{"compound": "tetragonal Nb2VCN2", "space_group": "I4/mmm, no. 139", "system": "(110) facet, 8.6 Å film", "method": "DFT (PBEsol)", "work function [eV]": 3.51}
{"compound": "hcp ruthenium", "space_group": "P63/mmc, no. 194", "system": "(10-10) facet, 4.6 Å film", "method": "DFT (PBEsol)", "work function [eV]": 4.97, "experiment": "work function 4.6 eV (single crystal, (10-10) face, recommended from several methods)"}
{"compound": "tetragonal NiAg2Al3", "space_group": "P4/mmm, no. 123", "system": "(110) facet, 6.3 Å film", "method": "DFT (PBE)", "work function [eV]": 4.52}
{"compound": "monoclinic PdAuSn6Bi2", "space_group": "P2, no. 3", "system": "(001) facet, 17.6 Å film", "method": "DFT-LDA", "work function [eV]": 4.13}